DFT results

Compound; Symmetry; Functional; G [GPa]; Modulus of elasticity in tension [GPa]
ZnInVO4F2; Pna21; r2SCAN; 42; 107
Cl2 Ni1 O4; C2/c; r2SCAN+U; 12; 32
Ba1 Ge1 H1 Rh1; P4/nmm; r2SCAN; 31; 79
Y5GeTe4; I4/m; r2SCAN+rVV10; 37; 93